We ran r2SCAN+U on Mn3W(PO4)6 [R3] and found that its valence-band hole effective mass within the ab plane is 25 m_e and its m_h* (∥ c) is 9.9 m_e. We ran r²SCAN on low-BaSi2O5 and found that its hole effective mass along b is 1.8 m_e, its m_h* (∥ a) is 11 m_e and its m_h* (∥ c) is 19 m_e. We ran r2SCAN+rVV10 on Zn4(P2Se6)3 [C2/m] and found that its hole effective mass along b is 0.53 m_e, its m_h* (34° from c*) is 1.8 m_e and its effective mass of holes in a direction inclined at 15° to [10−1] is 6.3 m_e. We ran r²SCAN on tetragonal B2AsP [#122] and found that its valence-band hole effective mass within the ab plane is 0.34 m_e and its m_h* (∥ c) is 0.34 m_e.